{"formula": "U₂Ru₃Be", "sg": "R-3m", "xc": "r²SCAN", "interband ε2 at 0.5 eV": 94, "interband ε2 at 0.75 eV": 72, "interband ε2 at 1 eV": 70, "interband ε2 at 1.25 eV": 59, "interband ε2 at 1.5 eV": 50, "interband ε2 at 2 eV": 39}
{"formula": "NbCoAl", "sg": "P-62m", "xc": "r²SCAN", "interband ε2 at 0.5 eV": 24, "interband ε2 at 0.75 eV": 25, "interband ε2 at 1 eV": 32, "interband ε2 at 1.25 eV": 35, "interband ε2 at 1.5 eV": 35, "interband ε2 at 2 eV": 31}
{"formula": "TiGeSi", "sg": "Fdd2", "xc": "r²SCAN", "interband ε2 at 3 eV": 21, "interband ε2 at 5 eV": 18}
{"formula": "Ti₄NiC₂", "sg": "Cmcm", "xc": "r²SCAN", "interband ε2 at 3 eV": 15, "interband ε2 at 5 eV": 9.3}
{"formula": "HfZr₃Bi₂", "sg": "Cmmm", "xc": "r²SCAN", "interband ε2 at 3 eV": 14, "interband ε2 at 5 eV": 12}
{"formula": "VW₂Al", "sg": "Ama2", "xc": "r²SCAN", "interband ε2 at 3 eV": 24, "interband ε2 at 5 eV": 13}
{"formula": "La₆C₂NCl₃", "sg": "C2/m", "xc": "r²SCAN", "interband ε2 at 3 eV": 4.0, "interband ε2 at 5 eV": 5.1}
{"formula": "ScCu2Zn5", "sg": "Immm", "xc": "r²SCAN", "interband ε2 at 3 eV": 15, "interband ε2 at 5 eV": 4.8}